nitrided SiO2 on the polar faces of 4H-SiC, Si atom (bonded to 1 H at 1.46 Å, 2 O at 1.62 to 1.65 Å and 1 N at 1.72 Å; bonded to the added H; 1.8 Å into the amorphous SiO2 from the interface at the Si face (0001) of 4H-SiC) at an O vacancy with added H (charge 0; spin moment 1 μB; 1.6 Å into the amorphous SiO2 from the interface at the Si face (0001) of 4H-SiC) in a stack by HSE (remark: one small model of the interface; a lower structure may be missing) -> intrinsic-atomic-orbital (IAO) charge of Si (ground state) 1.46 e
SiO<sub>2</sub>/Si(110), Si atom (bonded to 4 Si at 2.34 to 2.35 Å; 2.6 Å from the defect's centre; 8.7 Å into the Si from the interface) at interstitial H (charge -1; 8.4 Å into the Si from the interface) in a stack by HSE (remark: one small model of the interface) -> intrinsic-atomic-orbital (IAO) charge of Si (ground state) -0.01 e
Si<sub>0.5</sub>Ge<sub>0.5</sub> biaxially strained to match the underlying Si(001) substrate, Si atom (bonded to 2 Si at 2.41 to 2.47 Å and 1 Ge at 2.58 Å; 1.7 Å from the defect's centre; 0.5 Å into the Si from the interface) at a Si vacancy (charge -2; 0.7 Å into the Si0.5Ge0.5 from the interface) in a stack by HSE (remark: one small model of the interface) -> intrinsic-atomic-orbital (IAO) charge of Si (ground state) 0.10 e
layer of (100)-oriented o-Hf<sub>0.5</sub>Zr<sub>0.5</sub>O<sub>2</sub> with an amorphous SiO<sub>2</sub> underlayer, Si atom (bonded to 3 O at 1.61 to 1.62 Å and 1 Si at 2.33 Å; 1.2 Å from the defect's centre; 5.7 Å into the amorphous SiO2 from the interface) at an O vacancy (charge 0; 5.8 Å into the amorphous SiO2 from the interface) in a stack by HSE (remark: one small model of the interface; the alloy is an ordered stand-in) -> intrinsic-atomic-orbital (IAO) charge of Si (ground state) 1.43 e
HfO<sub>2</sub>/SiO<sub>2</sub> on Si<sub>0.5</sub>Ge<sub>0.5</sub>(001) pseudomorphically strained to Si, Si atom (bonded to 2 Si at 2.35 to 2.41 Å and 1 Ge at 2.40 Å; 0.0 Å from the defect's centre; 0.6 Å into the Si0.5Ge0.5 from the Si0.5Ge0.5/SiO2 interface at the channel's upper face) at a Si dangling bond (backed by two Si and one Ge) (charge 0; spin moment 1 μB; 0.6 Å into the Si0.5Ge0.5 from the Si0.5Ge0.5/SiO2 interface at the channel's upper face) in a stack by HSE (remark: one small model of the interface; the alloy is an ordered stand-in) -> intrinsic-atomic-orbital (IAO) charge of Si (ground state) -0.03 e